DFT results

Within PET-MAD-S 1.6 (machine-learned potential), ZrHfIr6 (space group P4/mmm) is found to have an arithmetic mean of the Voigt and Reuss shear moduli of 173.2 GPa, a Hill Young's modulus EH of 420.5 GPa, a single-crystal elastic constant C11 of 501.6 GPa, a single-crystal elastic constant C12 of 75.82 GPa, a single-crystal elastic constant C13 of 158.9 GPa and a single-crystal elastic constant C33 of 415.0 GPa.
Within r2SCAN+D3(BJ), HgPtCl6 (space group C2/m) (+3% uniaxial strain along [001]) is found to have a lowest optical phonon frequency at Γ (imaginary shown as negative) of 46.01 cm^-1.